Simulation summary

Crystal  Symmetry  Method  Result
Ag2FeIO6  P21/c  DFT (r2SCAN)  largest local moment 3.86 μ_B; magnetic polarization J 0.00 T; energetic preference for ferromagnetism over the lowest-lying alternative ordering -48.4 meV per magnetic atom
Ag3F8  P-1  hybrid DFT (HSE06)  largest local moment 0.62 μ_B; magnetic polarization J 0.06 T
Cr2EuSi2  I4/mmm  DFT (r2SCAN)  largest local moment 6.64 μ_B; absolute DOS spin polarization at EF 51 %; energetic preference for ferromagnetism over the lowest-lying alternative ordering -133 meV per magnetic atom
MoLiAs2O7  C2  DFT (r2SCAN)  largest local moment 1.66 μ_B; magnetic polarization J 0.00 T; energetic preference for ferromagnetism over the lowest-lying alternative ordering -7 meV per magnetic atom
Cr3KF9  C2/c  r2SCAN+U  largest local moment 3.12 μ_B; magnetic polarization J 0.00 T; energetic preference for ferromagnetism over the lowest-lying alternative ordering -6 meV per magnetic atom
Rb2Pt2CrS4  Fmmm  r2SCAN+rVV10  largest local moment 3.22 μ_B; magnetic polarization J 0.00 T; energetic preference for ferromagnetism over the lowest-lying alternative ordering -56 meV per magnetic atom
Mn3Ba2As3F  R-3m  r2SCAN+rVV10  largest local moment 4.08 μ_B; magnetic polarization J 0.00 T; energetic preference for ferromagnetism over the lowest-lying alternative ordering -277 meV per magnetic atom
CoF4  R-3  r2SCAN+U  largest local moment 2.30 μ_B; magnetic polarization J 0.54 T; energetic preference for ferromagnetism over the lowest-lying alternative ordering 7 meV per magnetic atom